| crystal | case | theory | remark | result |
|---|---|---|---|---|
| amorphous gallium zinc oxide with an atomic Ga:Zn ratio of 1:1 | Ga atom (bonded to 4 O; 3.46 Å from the defect) at an O vacancy (charge 0; the missing O was bonded to 2 Ga and 1 Zn; nearest metals Ga at 1.5 Å, Ga at 1.7 Å, Ga at 3.5 Å, Ga at 3.6 Å and Zn at 3.6 Å) | HSE06 on r2SCAN geometries | such values missed their lab check; a learned potential made the glass; includes a lasting rearrangement of the glass | C_Q(⁷¹Ga) -22.8 MHz |
| amorphous indium gallium oxide with an atomic In:Ga ratio of 1:2 | Ga atom (bonded to 4 O; to 5 O without the defect; 2.55 Å from the defect) at an O vacancy (charge 0; the missing O was bonded to 2 In and 2 Ga; nearest metals Ga at 1.5 Å, In at 1.8 Å, In at 2.2 Å, Ga at 2.5 Å and Ga at 3.7 Å) | LAK on r2SCAN geometries | such values missed their lab check; a learned potential made the glass | C_Q(⁷¹Ga) 23.6 MHz |
| amorphous Ga-Zn oxide (Ga:Zn = 1:2) | Ga atom (bonded to 4 O; 3.63 Å from the defect) at an O vacancy (charge 0; the missing O was bonded to 1 Ga and 3 Zn; nearest metals Ga at 1.4 Å, Zn at 2.0 Å, Zn at 2.4 Å, Zn at 2.5 Å and Ga at 3.4 Å) | HSE06 on r2SCAN geometries | such values missed their lab check; a learned potential made the glass; includes a lasting rearrangement of the glass | C_Q(⁷¹Ga) 14.9 MHz |
| amorphous gallium zinc oxide with an atomic Ga:Zn ratio of 5:1 | Ga atom (bonded to 4 O; 3.26 Å from the defect) at interstitial H (charge -1; as a hydroxyl; nearest metals Ga at 2.3 Å, Ga at 2.4 Å, Ga at 2.6 Å, Zn at 2.7 Å and Ga at 3.1 Å) | LAK on r2SCAN geometries | such values missed their lab check; a learned potential made the glass; metals trap two of the electrons | C_Q(⁷¹Ga) 20.3 MHz |
| amorphous indium gallium oxide with an atomic In:Ga ratio of 1:5 | Ga atom (bonded to 5 O; 3.70 Å from the defect) at an O vacancy (charge 0; the missing O was bonded to 1 In and 2 Ga; nearest metals Ga at 1.6 Å, Ga at 2.1 Å, In at 2.2 Å, Ga at 3.0 Å and Ga at 3.3 Å) | HSE06 on r2SCAN geometries | such values missed their lab check; a learned potential made the glass | C_Q(⁷¹Ga) -9.9 MHz |
| amorphous Ga2O3 | Ga atom (bonded to 6 O at 1.90 to 2.18 Å), defect-free, quenched sample 8 | r²SCAN | such values missed their lab check; a learned potential made the glass | C_Q(⁷¹Ga) 17.7 MHz; EFG tensor asymmetry 0.45 |
| amorphous gallium zinc oxide with an atomic Ga:Zn ratio of 2:1 | Ga atom (bonded to 4 O; 3.29 Å from the defect) at an O vacancy holding two H (charge +2; as one H on metal and a hydroxyl; the missing O was bonded to 2 Ga and 2 Zn; nearest metals Ga at 1.9 Å, Zn at 1.9 Å, Ga at 2.4 Å, Zn at 2.5 Å and Zn at 3.3 Å) | HSE06 on r2SCAN geometries | such values missed their lab check; a learned potential made the glass | C_Q(⁷¹Ga) 30.8 MHz |
| a-InGaZnO (In:Ga:Zn = 1:4:1) | Ga atom (bonded to 4 O; 3.77 Å from the defect) at interstitial H (charge -1; as a hydroxyl; nearest metals Zn at 2.4 Å, Ga at 2.4 Å, Ga at 2.4 Å, Ga at 2.5 Å and Ga at 2.7 Å) | HSE06 on r2SCAN geometries | such values missed their lab check; a learned potential made the glass; metals trap two of the electrons, and in HSE06 such forms are almost never as stable as charge +1; includes a lasting rearrangement of the glass | C_Q(⁷¹Ga) -11.2 MHz |
| a-InGaZnO (In:Ga:Zn = 1:2:1) | Ga atom (neighbours O at 1.88, 1.89, 1.89, 1.92 and 2.24 Å; nearest metal Zn at 2.92 Å; 2.38 Å from the defect) at interstitial H (charge +1; as a hydroxyl; nearest metals Ga at 2.4 Å, Ga at 2.4 Å, Zn at 2.6 Å, Zn at 2.7 Å and In at 2.8 Å) | LAK on r2SCAN geometries | such values missed their lab check; a learned potential made the glass; the sign means little, as η is near 1 | C_Q(⁷¹Ga) 16.5 MHz; EFG tensor asymmetry 0.97 |
| a-InGaZnO (In:Ga:Zn = 2:3:1) | Ga atom (bonded to 5 O at 1.85 to 2.14 Å), defect-free, quenched sample 3 | HSE06 on r2SCAN geometries | such values missed their lab check; a learned potential made the glass | C_Q(⁷¹Ga) -15.0 MHz |
| a-InGaZnO (In:Ga:Zn = 1:3:6) | Ga atom (with a share of the trapped electrons; neighbours O at 1.85, 1.88 and 1.90 Å; nearest metal Zn at 2.38 Å; 2.46 Å from the defect) at an O vacancy holding one H (charge -1; as H on metal; the missing O was bonded to 2 Ga and 1 Zn; nearest metals Ga at 1.7 Å, Zn at 1.9 Å, Ga at 2.5 Å, Zn at 3.2 Å and Ga at 3.3 Å) | LAK on r2SCAN geometries | such values missed their lab check; a learned potential made the glass; it may ionize in a larger cell; metals trap two of the electrons, and in HSE06 such forms are almost never as stable as charge +1 | C_Q(⁷¹Ga) 12.0 MHz; EFG tensor asymmetry 0.84 |
| InGaZnO₄ in the amorphous phase | Ga atom (with a share of the trapped electrons; neighbours O at 1.85, 1.88 and 1.95 Å; nearest metal Zn at 2.50 Å; 1.69 Å from the defect) at an O vacancy with one H 2.2 Å away (charge -1; as H on metal; the missing O was bonded to 1 Ga and 2 Zn; the metals nearest to the vacant site are Zn at 1.6 Å, Ga at 1.7 Å, Zn at 1.7 Å, Zn at 2.7 Å and Zn at 3.3 Å) | LAK on r2SCAN geometries | such values missed their lab check; a learned potential made the glass; it may ionize in a larger cell; metals trap two of the electrons, and in HSE06 such forms are almost never as stable as charge +1 | C_Q(⁷¹Ga) -22.1 MHz; EFG tensor asymmetry 0.58 |
| amorphous In-Ga-Zn oxide (In:Ga:Zn = 2:1:2) | Ga atom (bonded to 4 O; 3.21 Å from the defect) at an O vacancy holding two H (charge +2; as one H on metal and a hydroxyl; the missing O was bonded to 1 In, 1 Ga and 1 Zn; nearest metals Ga at 1.7 Å, In at 2.3 Å, Zn at 2.4 Å, In at 3.3 Å and Zn at 3.4 Å) | HSE06 on r2SCAN geometries | such values missed their lab check; a learned potential made the glass | C_Q(⁷¹Ga) -14.6 MHz |
| a-InGaZnO (In:Ga:Zn = 3:2:1) | Ga atom (bonded to 4 O; 3.30 Å from the defect) at an O vacancy holding two H (charge 0; as two H on metals; the missing O was bonded to 2 In, 1 Ga and 1 Zn; nearest metals Zn at 1.7 Å, Ga at 2.0 Å, In at 2.8 Å, In at 2.8 Å and In at 3.2 Å) | LAK on r2SCAN geometries | such values missed their lab check; a learned potential made the glass; includes a lasting rearrangement of the glass; the sign means little, as η is near 1 | C_Q(⁷¹Ga) 16.8 MHz |
| amorphous indium gallium oxide with an atomic In:Ga ratio of 2:1 | Ga atom (bonded to 6 O at 1.86 to 2.17 Å), defect-free, quenched sample 8 | r²SCAN | such values missed their lab check; a learned potential made the glass | C_Q(⁷¹Ga) -26.3 MHz; EFG tensor asymmetry 0.57 |